DD-PBE0 on HSE06 geometries gives carbon replacing oxygen in baddeleyite-type HfO₂ (charge -1, spin 1/2, on the O site with 4 Hf at a mean 2.20 Å, about C1 symmetry, nucleus: Hf with 6 O at 2.04 to 2.27 Å and 1 C at 2.27 Å, 2.27 Å from the atom with the most spin) (remark: this charge is never the stable one; the isotropic part lacks core polarization) a Hf-177 isotropic HFCC of 135 MHz and a ¹⁷⁷Hf anisotropic hyperfine parameter b (A∥ = a + 2b) of 18.1 MHz.